Simulation summary

We ran r2SCAN+rVV10 on MgAu (space group R-3m) and found that its electronic DOS in a window of about ±0.2 eV centered on the Fermi energy is 0.305 states/eV per atom and its mean Fermi speed is 11.31 10⁵ m/s.
When Ca2NF (space group P-3m1) is calculated with DFT (PBE), the electron band mass is 0.37 mₑ.